Calculations on rhombohedral BiLiCl6 (space group #148) with PET-OMat-S (machine-learned potential) yield a lowest optical phonon at the zone centre (negative if imaginary) of 12.01 cm⁻¹.

Calculations on tetragonal ScRbF4 (space group #127) with PET-MAD-S 1.6 (machine-learned potential) yield a lowest optical phonon at the zone centre (negative if imaginary) of -72.87 cm⁻¹.

With PET-OMat-S (machine-learned potential), we obtain for hexagonal AlInO3 (space group #194) (-1% uniaxial strain parallel to [0001]) a lowest optical phonon at the zone centre (negative if imaginary) of 92.51 cm⁻¹.

Calculations on an atomically thin sheet of AlPd5I2 with r2SCAN yield a lowest optical phonon at the zone centre (negative if imaginary) of 58.43 cm⁻¹.

Calculations on KTi2CP (space group P4mm) (-2.25% biaxial strain in the (110) plane) with PBEsol yield a lowest optical phonon at the zone centre (negative if imaginary) of 88.46 cm⁻¹.

With MACE-MPA-0 (machine-learned potential), we obtain for an atomically thin sheet of Sb2Se2Te (strained +1.5% along both in-plane axes) a lowest optical phonon at the zone centre (negative if imaginary) of 45.65 cm⁻¹.

With EAM (force field), we obtain for tetragonal AlCuAu2 (space group #119) a lowest optical phonon at the zone centre (negative if imaginary) of 94.75 cm⁻¹.

With PET-OMAD-S (machine-learned potential), we obtain for trigonal ordered Hf0.5Zr0.5Mo2N3 (space group #149) a lowest optical phonon at the zone centre (negative if imaginary) of 121.8 cm⁻¹.

With PBE, we obtain for trigonal SnGeSi4 (space group #156) (-0.75% uniaxial strain parallel to [1-100]) a lowest optical phonon at the zone centre (negative if imaginary) of 59.72 cm⁻¹.

With WC, we obtain for ZB gallium monoarsenide (under uniaxial strain of -3% in the [001] direction, other dimensions fixed) a lowest optical phonon at the zone centre (negative if imaginary) of 272.5 cm⁻¹.

With PET-MAD-S 1.6 (machine-learned potential), we obtain for orthorhombic lead metastannate (PbSnO3) (space group #38) (under biaxial strain of +1.5% in the (010) plane) a lowest optical phonon at the zone centre (negative if imaginary) of -66.29 cm⁻¹.

Calculations on orthorhombic Al3As2Sb (space group #44) (under uniaxial strain of +2.4% in the [100] direction, other dimensions fixed) with PET-MAD-S 1.6+D3(BJ) (machine-learned potential) yield a lowest optical phonon at the zone centre (negative if imaginary) of 78.75 cm⁻¹.

With PBEsol, we obtain for vacancy-ordered double perovskite cesium hexachlorotellurate(IV) (under biaxial strain of -1% in the (001) plane) a lowest optical phonon at the zone centre (negative if imaginary) of 42.33 cm⁻¹, a mean electronic relative permittivity of 3.429, a long-wavelength refractive index (mean over directions) of 1.852 and a birefringence (extraordinary less ordinary index) of -0.001.

With PBEsol, we obtain for rhombohedral ordered Mg0.5Zn0.5Se (space group #160) (under uniaxial strain of +3% in the [0001] direction, other dimensions fixed) a lowest optical phonon at the zone centre (negative if imaginary) of 55.00 cm⁻¹.

Calculations on hexagonal ordered Cd0.5Zn0.5Se (space group #186) (under biaxial strain of +3% in the (0001) plane) with r2SCAN yield a lowest optical phonon at the zone centre (negative if imaginary) of 30.31 cm⁻¹.

Calculations on tetragonal germanous oxide (GeO) (space group #129) (1 GPa) with r2SCAN+rVV10 yield a lowest optical phonon at the zone centre (negative if imaginary) of 130.4 cm⁻¹.